Formula	Symmetry	Case	Method	Compression modulus [GPa]	measured
HgBe$_{7}$Se$_{6}$Te$_{2}$	No. 38	-	PET-OMAD-S (machine-learned potential)	67	-
Al$_{3}$Ga$_{2}$ScN$_{6}$	No. 8	-	PET-MAD-S 1.6 (machine-learned potential)	187	-
ordered ZnS$_{0.5}$Te$_{0.5}$	No. 160	-	Stillinger-Weber (force field)	95	-
AlYScN$_{3}$	No. 156	lattice fixed to that of ScInAlN$_{3}$	PET-MAD-S 1.6 (machine-learned potential)	237	-
Ru$_{2}$NbTi	No. 123	-	MACE-MPA-0 (machine-learned potential)	205	-
Zr$_{3}$Ge$_{3}$N$_{8}$	No. 166	-	PET-OMAD-S (machine-learned potential)	208	-
Sn$_{3}$Ti$_{2}$O$_{10}$	No. 65	-	MACE-MPA-0 (machine-learned potential)	179	-
BeKN	No. 64	-	GGA-PBEsol	55	-
ordered Mg$_{0.5}$Cd$_{0.5}$PbO$_{2}$	No. 6	-	MACE-MPA-0 (machine-learned potential)	28	-
Zn$_{3}$HgMg$_{2}$Te$_{6}$	No. 156	-	PET-MAD-S 1.6 (machine-learned potential)	41	-
wurtzite GaP	P63mc	-	PBEsol+D3(BJ)	86	GaP (F-43m): bulk modulus 91.43 GPa
ordered Hf$_{0.5}$Zr$_{0.5}$B	No. 123	-	PET-MAD-S 1.6 (machine-learned potential)	158	-
Cu	No. 225	-	GGA-PBE	134	bulk modulus 140 GPa (293 K, soft)
GeSi7	Pm	on the lattice of PbSi7	PET-OMAD-S (machine-learned potential)	60	-
Sb	No. 229	-	r2SCAN meta-GGA	64	Sb (R-3m): bulk modulus 39.8 GPa
RuRb$_{4}$S$_{4}$	No. 215	-	PET-OMat-S (machine-learned potential)	10	-